DFT results

Formula, Symmetry, System, Method, Remark, Result
cesium mercury bromide CsHg2Br5, P21/m, -, r²SCAN+rVV10, without LO-TO splitting, highest phonon wavenumber at q = 0 (without LO–TO splitting) 247 cm-1
LiGe3SbTe5, R3m, -, r²SCAN+rVV10, -, "r2SCAN-BTE phonon thermal conductivity at room temperature, maximised over all directions 1.25 W m⁻¹ K⁻¹; ΔκL/κL from natural to isotopically pure composition (r2SCAN+vdW, 300 K) 0.7 %"
PtSiSb, Pbca, -, DFT (r2SCAN), -, "lattice contribution to the thermal conductivity along a at room temperature (Boltzmann transport, r2SCAN functional) 19.88 W m⁻¹ K⁻¹; component of the lattice thermal conductivity tensor along b at room temperature (DFT-r2SCAN, BTE) 14.90 W m⁻¹ K⁻¹; κL along c at room temperature (r2SCAN-BTE) 11.51 W m⁻¹ K⁻¹; MFP below which phonons contribute 50% of κ_lat at room temperature (r²SCAN, BTE) 117.6 nm; lattice contribution to the thermal conductivity at room temperature (directional average, single isotope per element, r2SCAN + BTE) 15.62 W m⁻¹ K⁻¹; four-phonon contribution to the total scattering rate of heat-carrying phonons at room temperature (BTE, r2SCAN) 3.2 %"
monocalcium aluminate, Fd-3m, "bands: hse06, direction: fastest, kelvin: 300, field: 300, length: 50", ensemble Monte Carlo (on r²SCAN's valleys corrected by HSE06), -, maximum of the electron velocity–field curve 2.38 10⁷ cm/s; electric field to reach 90% of the maximum electron drift velocity 630 kV/cm; electric field at peak electron drift velocity 840 kV/cm; electron drift velocity reduction from E_peak to 2E_peak 35 %; electron drift velocity under an applied field of 300 kV/cm 1.57 10⁷ cm/s; average energy per electron in an electric field of 300 kV/cm 0.079 eV